Task: estimate the r2SCAN+D3(BJ) result for Te$_{2}$Se (#186).
Answer: atomic volume 30.4 Å³ per atom

Task: estimate the rVV10 result for LaFClI (#160).
Answer: calculated E$_{gap}$ 2.70 eV